crystal  system  theory  remark  bulk modulus K (VRH) [GPa]  shear modulus G (VRH) [GPa]
HfO2 (polar orthorhombic Pca2₁) doped with Ba on 3.12% of the cation sublattice and charge-balanced by vacancies on 1.56% of O sites  stress-free, one quasi-random Hf31BaO63 cell  GGA-PBEsol  not checked against measurements  204  105
Y,F-codoped polar orthorhombic ZrO2 (Pca2₁) with Y on 6.25% of cation sites and F on 3.12% of anion sites  stress-free, one quasi-random Zr30Y2O62F2 cell  LDA  not checked against measurements  220  106
monoclinic P21/c Hf0.5Zr0.5O2 with 6.25% cation-site Ga doping and 1.56% of O sites vacant for charge compensation  stress-free, one quasi-random Hf15Zr15Ga2O63 cell  r²SCAN+rVV10  not checked against measurements  181  89
Nb-doped polar orthorhombic (Pca2_1) ZrO2 with Nb on 12.5% of the cation sites and compensating vacancies on 3.12% of the cation sites  stress-free, one quasi-random Zr27Nb4O64 cell  r²SCAN  not checked against measurements  160  93
charge-compensated Ga/Sc co-doped polar orthorhombic ZrO2 (Pca2_1) with Ga on 6.25% and Sc on 6.25% of cation sites and vacancies on 3.12% of O sites  stress-free, one quasi-random Zr28Ga2Sc2O62 cell  r²SCAN  not checked against measurements; the polar phase is strongly distorted; uncertain, as one strain is very soft  188  73
polar Pca2₁ phase of Hf0.5Zr0.5O2 with 12.5 cat.% In and 12.5 cat.% Nb  stress-free, one quasi-random Hf12Zr12In4Nb4O64 cell  r²SCAN  not checked against measurements  177  99
cerium-doped HfO2, monoclinic P21/c polymorph, 6.25% cation-site doping  stress-free, one quasi-random Hf30Ce2O64 cell  r²SCAN+rVV10  not checked against measurements  181  97
polar Pca2₁ phase of HfO2 with 6.25 cat.% La and 6.25 cat.% Nb  stress-free, one quasi-random Hf28La2Nb2O64 cell  r²SCAN+rVV10  not checked against measurements  212  110
polar Pca2₁ phase of Hf0.5Zr0.5O2 with 9.38 cat.% Ga and 9.38 cat.% V  stress-free, one quasi-random Hf13Zr13Ga3V3O64 cell  r²SCAN+rVV10  not checked against measurements  165  77
polar orthorhombic (Pca21) ZrO2 with Y on 12.5% of the cation sites and W on 6.25% of the cation sites  stress-free, one quasi-random Zr26Y4W2O64 cell  LDA  not checked against measurements  203  99
Si-doped Pca21 ZrO2, 6.25% of cation sites, with (010)-layered dopants occupying adjacent cation planes in sequence  stress-free, Zr30Si2O64 cell  HSE  not checked against measurements  181  84
Sc,F-codoped polar orthorhombic ZrO2 (Pca2₁) with Sc on 6.25% of cation sites and F on 3.12% of anion sites  stress-free, one quasi-random Zr30Sc2O62F2 cell  r²SCAN  not checked against measurements  201  104
tetragonal (P42/nmc) HfO2 with Lu on 12.5% of the cation sites and Ta on 12.5% of the cation sites  stress-free, one quasi-random Hf24Lu4Ta4O64 cell  r²SCAN+rVV10  not checked against measurements; the tetragonal cell is distorted, and is tetragonal only on average  206  62
ZrO2 (polar orthorhombic Pca2₁) doped with Bi on 6.25% of the cation sublattice and charge-balanced by vacancies on 1.56% of O sites  stress-free, one quasi-random Zr30Bi2O63 cell  r²SCAN  not checked against measurements  189  96
ZrO2 (polar orthorhombic Pca2₁) doped with Cr on 6.25% of the cation sublattice and charge-balanced by vacancies on 1.56% of O sites  stress-free, one quasi-random Zr30Cr2O63 cell  LDA  not checked against measurements  216  100
tetragonal polymorph of Hf0.5Zr0.5O2 (P42/nmc) with cerium replacing 9.38% of the host cations  stress-free, one quasi-random Zr15Hf14Ce3O64 cell  r²SCAN+rVV10  not checked against measurements  196  71